Calculated properties

Crystal & Symmetry & Theory & Mean distance from Sr to its 7 nearest neighbours [Å] \\
\hline
Sr2Bi2S5 & C2/m & r2SCAN & 3.136 \\